DFT results

LaPdGaGe2 (I-4m2, #119) was studied in DFT (r2SCAN), where its volume-normalised absorption cross-section of a small spherical particle in water over 400–700 nm equals 14 μm²/μm³ and its volume-normalised absorption cross-section of a small spherical particle in water over 700–1350 nm equals 4.8 μm²/μm³.
SrCu2GeS4 (C2, #5) was studied in DFT (r2SCAN), where its shear modulus equals 21.6 GPa, its E equals 55.8 GPa, its Poisson's ratio σ equals 0.29, its crystal density equals 4.07 g/cc, its bulk modulus of elasticity equals 41.5 GPa and its universal anisotropy index A^U equals 1.2. As measured, SrCu2GeS4 (trigonal) has a density of 4 g/cm³ (directly measured, not X-ray).
Within r²SCAN+rVV10, CuSO4·5H2O (P-1) is found to have an E_form of -1.1 eV/atom. When it is measured, the formation enthalpy is -2279.6 kJ/mol for CuSO4(H2O)5 (chalcanthite, 298.15 K).
Within r²SCAN+rVV10, Rb2CuInCl6 (Fm-3m, #225) is found to have an average volume per atom of 25 Å³/atom.
Within DFT (r2SCAN), Mo5Ge3 (I4/mcm, #140) is found to have an unscreened Drude plasma energy of 3.17 eV, an unscreened plasma energy (minimum over polarisation directions) of 3.02 eV, a lowest bulk plasmon energy of 22.44 eV, a solar-weighted absorptance of an optically thick sample of 38 %, a visible light transmittance of a 10 nm film of 16 % and a width of the hyperbolic region of 0.00 eV.
Within DFT (r2SCAN), Ca3Zn4 (Cmcm) is found to have a N(E_F) of 0.57 per eV per atom.
Within DFT (r2SCAN), YMgPtZn (F-43m) is found to have an E_form of -0.7 eV/atom.
VSe2 (R-3m, #166) was studied in r²SCAN+rVV10, where its principal component of the electric field gradient at the vanadium site equals -3.89 ×10²¹ V/m², its EFG asymmetry (V) equals 0.00, its magnitude of C_Q(V) equals 4.89 MHz, its highest zero-field quadrupole resonance frequency of the V nuclei equals 1.05 MHz, its principal component of the electric field gradient at the selenium site equals -10.0 ×10²¹ V/m² and its EFG asymmetry (Se) equals 0.00.
Nb2RhAl3 (P63/mmc, #194) was studied in DFT (r2SCAN), where its occupation n_4d per Nb atom equals 4.3, its centroid of the occupied Nb 4d PDOS (E_F = 0) equals -1.72 eV, its occupation n_4d per Rh atom equals 8.4, its centroid of the occupied Rh 4d PDOS (E_F = 0) equals -3.04 eV, its occupation n_3p per Al atom equals 2.2 and its centroid of the occupied Al 3p PDOS (E_F = 0) equals -3.47 eV.
Within r²SCAN+rVV10, Gd6IrCl11 (C2/m, #12) is found to have an abs(m_spin) on Gd (SOC) of 6.97 μ_B.
YFeSi (Pnma) was studied in DFT (r2SCAN), where its average volume per atom equals 18 Å³/atom.
Within r²SCAN+U, MgNiCm2O6 (R-3, #148) is found to have a magnitude of C_Q(Ni) of 2.26 MHz, a highest zero-field quadrupole resonance frequency of the Ni nuclei of 1.13 MHz, a principal component of the electric field gradient at the oxygen site of 9.50 ×10²¹ V/m², an EFG asymmetry (O) of 0.21, a magnitude of C_Q(O) of 5.88 MHz and a highest zero-field quadrupole resonance frequency of the O nuclei of 1.75 MHz.
YNiAl4 (Pmma, #51) was studied in DFT (r2SCAN), where its colour parameter L* equals 82, its color coordinate a* equals -1, its CIE 1976 b* coordinate equals 3 and its C* value in CIELAB color space equals 3.
Au2InTe (P4/mmm) was studied in DFT (r2SCAN), where its ω_p equals 7.92 eV, its Fermi velocity v_F (rms) equals 12.5 ×10⁵ m/s, its electrical resistivity times electron MFP equals 10.3 ×10⁻¹⁶ Ω m², its ω_p,min equals 7.48 eV, its maximum Drude plasma frequency equals 8.12 eV and its resistivity–mean free path product along the best axis equals 9.64 ×10⁻¹⁶ Ω m².
Sr5Si3 (I4/mcm, #140) was studied in DFT (r2SCAN), where its solar-weighted absorptance of an optically thick sample equals 60 %, its visible light transmittance of a 10 nm film equals 27 %, its width of the hyperbolic region equals 0.00 eV and its mean ε2 over 800–2500 nm (interband only, no Drude term) equals 6.8.
Within r²SCAN+rVV10, K3GdP2 (Ibam, #72) is found to have an opposite-spin valence band edge below the VBM of 0.18 eV and a conduction band edge splitting ΔE_c between spin channels of 0.02 eV.